Crystal & Space group & System & Theory & Remark & Log10 of Na's tracer diffusion coefficient (or its upper limit) at 800 K in the perfect crystal, in dynamics under a universal potential [cm²/s] & Log10 of Na's ionic conductivity (or its upper limit) at 800 K in the perfect crystal, in dynamics under a universal potential [S/cm] \\
\hline
Na$_{6}$MgF$_{8}$ & Fm$\bar{3}$m & element: Na, temperature: 800, vacancies: 0 & PET-MAD, by classical dynamics & an upper limit & -8.17 & -3.22 \\